Calculated properties

Task: estimate the DFT-r2SCAN result for wolframite-type gallium tantalate (No. 13).
Answer: energy above hull 0.0 meV/atom, cohesive energy 6.38 eV/atom, density 8.22 g/cm³ and formation energy with spin-orbit coupling -2.685 eV/atom

Q: What does DFT-r2SCAN give for orthorhombic CuMgVO4 (No. 63)?
A: The energy above hull is 19 meV/atom, the cohesive energy is 5.37 eV/atom and the density is 4.39 g/cm³.